* Sr6ZrO8 (Fm-3m, no. 225): r2SCAN0 magnetic moment 0.0 μB/atom
* NbMo2O6 (P42nm, no. 102): r2SCAN+U magnetic moment 0.0 μB/atom
* Ag24RuSb7O32 (P1): r2SCAN meta-GGA (remark: the magnetic order is undecided) magnetic moment 0.0 μB/atom
* NbWS4 (Pmmn, no. 59): rev-vdW-DF2 magnetic moment 0.0 μB/atom
* Er3Cu3Sb4 (I-43d): r2SCAN meta-GGA (remark: 4f moments left out) magnetic moment 0.0 μB/atom
* defect chalcopyrite cadmium indium telluride (I-4, no. 82): r2SCAN+rVV10 magnetic moment 0.0 μB/atom
* Ca16AuSi7O32 (Cm, no. 8): HSEsol (remark: the magnetic order is undecided) magnetic moment 0.1 μB/atom
* Cs4AuCl3 (P4/mmm): r2SCAN+rVV10 magnetic moment 0.0 μB/atom
* ordered HgTe0.25Se0.75 (Pmn21, no. 31): r2SCAN meta-GGA magnetic moment 0.0 μB/atom
* GaCrO3 (C2/c, no. 15): r2SCAN meta-GGA magnetic moment 0.0 μB/atom
* SrLa7Cu4Sn4O24 (Pm, no. 6): r2SCAN meta-GGA magnetic moment 0.0 μB/atom
* Li4AlSbO6 (C2, no. 5): r2SCAN meta-GGA magnetic moment 0.0 μB/atom
* AgCuZnSiTe4 (I-4, no. 82): r2SCAN+rVV10 magnetic moment 0.0 μB/atom
* Sr2HoTaO6 (P21/c, no. 14): DFT (PBEsol) (remark: 4f moments left out) magnetic moment 0.0 μB/atom
* AlGeO2 (R-3m, no. 166): r2SCAN meta-GGA magnetic moment 0.0 μB/atom
* MgZnSeS (P3m1, no. 156): r2SCAN meta-GGA magnetic moment 0.0 μB/atom
* Sc3MgAg4 (R-3m, no. 166): r2SCAN meta-GGA magnetic moment 0.0 μB/atom
* Y5SnSe4 (I4/m): r2SCAN+rVV10 magnetic moment 0.0 μB/atom
* CsPrSe2 (R-3m, no. 166): r2SCAN+rVV10 (remark: 4f moments left out) magnetic moment 0.0 μB/atom
* La4Se7S (P1): optB88-vdW magnetic moment 0.0 μB/atom
* Zr3Ti2Si3 (P63/mcm, no. 193): DFT (PBEsol) magnetic moment 0.0 μB/atom
* hR24-tungsten triboride: r2SCAN+rVV10 magnetic moment 0.0 μB/atom
* β-zirconium diantimonide: r2SCAN meta-GGA magnetic moment 0.0 μB/atom
* NaAuGa3 (I4mm, no. 107): r2SCAN+rVV10 magnetic moment 0.0 μB/atom
* Tl2MgSnSe4 (I-42m): r2SCAN+rVV10 magnetic moment 0.0 μB/atom
* AgCdAlS3 (Cm): r2SCAN+rVV10 magnetic moment 0.0 μB/atom
* Fe2Co3Si (P-3m1, no. 164): r2SCAN meta-GGA magnetic moment 1.8 μB/atom
* Bi2GaO5 (C2/c): HSE06 hybrid DFT magnetic moment 0.0 μB/atom
* MnRh36Sn23 (R3, no. 146): r2SCAN meta-GGA magnetic moment 0.1 μB/atom
* Ba2PI (R-3m): HSEsol magnetic moment 0.0 μB/atom
* V6AlSn (Pm-3): r2SCAN meta-GGA magnetic moment 0.0 μB/atom
* Sc2FeSi2 (C2/m, no. 12): r2SCAN+rVV10 magnetic moment 0.0 μB/atom